First-principles data

BiTiSbO6 [No. 149] by DFT (r2SCAN) → n-type DOS effective mass 1.2 m_0, effective DOS Nc (T = 300 K) 3.2e+19 per cm³, CB1–CB2 separation 0.53 eV, hole effective mass 0.67 m_0, effective hole mass for density of states calculations 0.66 m_0, effective density of states for holes at room temperature 1.3e+19 per cm³
PtIr2Te6 [No. 12] by r2SCAN+rVV10 → Drude plasma energy ħΩ_p 2.87 eV, RMS Fermi velocity 4.86 ×10⁵ m/s, interconnect figure of merit ρλ 31.6 ×10⁻¹⁶ Ω m², smallest principal plasma frequency 2.14 eV, max. plasma freq. 3.43 eV, product of resistivity and electron mean free path along the most favourable axis 23.2 ×10⁻¹⁶ Ω m²
Y3CuS2 [No. 71] by DFT (r2SCAN) → volume dependence of the magnetic moment, ∂ln m/∂ln V 3.47, bulk modulus (K) 82.5 GPa
CdGaAsS [R3m] by DFT (r2SCAN) → shear modulus G 30.9 GPa, Young's modulus (Y) 80.1 GPa, Poisson ratio (ν) 0.30, crystal density 5.02 g/cc, bulk modulus (K) 65.7 GPa, Ranganathan–Ostoja-Starzewski anisotropy index 0.73
KDySiS4 [No. 4] by DFT (r2SCAN) → first-neighbor distance r(Si–S) 2.10 Å, first-neighbor distance r(Dy–S) 2.77 Å, first-neighbor distance r(K–S) 3.22 Å
Y2Zn15Ga2 [R-3m] by DFT (r2SCAN) → Fermi-level DOS projected onto Y 4d orbitals (per eV per Y atom) 0.56, Fermi-level DOS projected onto Zn 3d orbitals (per eV per Zn atom) 0.006, Fermi-level DOS projected onto Ga 4s orbitals (per eV per Ga atom) 0.041, Fermi-level DOS projected onto Ga 4p orbitals (per eV per Ga atom) 0.19
LiRaBiSe3 [No. 11] by r2SCAN+rVV10 → EFG tensor eigenvalue Vzz for Li -0.028 ×10²¹ V/m², EFG asymmetry parameter η at the Li site 0.98, magnitude of the Li quadrupole coupling constant 0.027 MHz, highest zero-field quadrupole resonance frequency of the Li nuclei 0.016 MHz, EFG tensor eigenvalue Vzz for Ra -10.4 ×10²¹ V/m², EFG asymmetry parameter η at the Ra site 0.58
C10H7F3N2O2 [No. 4] by hybrid DFT (HSE06) → calculated band gap 3.86 eV